| Crystal | Symmetry | Case | Theory | Result |
|---|---|---|---|---|
| P1 Ru1 Se1 | #14 | +2.25% biaxial strain parallel to (001) | r2SCAN meta-GGA | energy relative to the unstrained cell 19.72 meV/atom; mean in-plane stress, positive in tension 8.172 GPa |
| Ag1 Cl7 Cs2 | #139 | [001] axis strained by +2.4%, remaining dimensions unchanged | MACE-MPA-0 (machine-learned potential) | energy relative to the unstrained cell 2.340 meV/atom; uniaxial stress, positive in tension 0.874 GPa |
| orthorhombic CsPbBr3 | #62 | -0.8% strain applied along the [010] axis | r2SCAN meta-GGA | energy relative to the unstrained cell 0.148 meV/atom; uniaxial stress, positive in tension -0.155 GPa |
| wurtzite AlSb | P63mc | -2.25% biaxial strain in the (0001) plane, other dimensions held | GGA-PBEsol | energy relative to the unstrained cell 13.07 meV/atom; mean in-plane stress, positive in tension -3.283 GPa |
| LiBiS2 | R-3m | -0.75% biaxial strain in the (0001) plane | GGA-PBEsol | energy relative to the unstrained cell 0.841 meV/atom; mean in-plane stress, positive in tension -0.837 GPa |
| K4 Sb2 Zn1 | #166 | +2% biaxial strain parallel to (10-10) | vdW-DF-cx | energy relative to the unstrained cell 3.434 meV/atom; mean in-plane stress, positive in tension 0.621 GPa |
| Al3 As4 B3 Sb2 | #156 | +0.75% biaxial strain parallel to (0001) | r2SCAN meta-GGA | energy relative to the unstrained cell 1.251 meV/atom; mean in-plane stress, positive in tension 1.317 GPa |
| ScGaAl2N4 | Cmmm | -0.75% uniaxial strain along [100] | PET-OMAD-S (machine-learned potential) | energy relative to the unstrained cell 0.648 meV/atom; uniaxial stress, positive in tension -3.072 GPa |